DFT results

DFT-r2SCAN gives Re on In's site in ZnInGaO4 (R3m) (ordered model, charge +1, 3 unpaired electrons) a Re off-site displacement Δr of 0.01 Å. rev-vdW-DF2 gives the reaction CuCl* → Cu* + Cl* on Al-terminated θ-CuAl<sub>2</sub>(001) precovered with 6.2 C<sub>2</sub>H<sub>5</sub> per nm² (1.46 nm² surface supercell) (remark: the layer has a lower arrangement that the search missed; the surface itself rearranges) a d(Cu–Cl) at the transition state for the bond being cleaved of 3.23 Å, a magnitude of the imaginary frequency at the transition state in the rigid-slab approximation of 37 cm⁻¹, a net atomic Bader charges summed over the adsorbate in the transition state of -1.08 e and a ZPE difference between transition state and initial state of -0.01 eV.